Simulation summary

Gd7HfV7SiO32 (Fmm2), (100) slab / r2SCAN / surface energy γ 0.66 J/m^2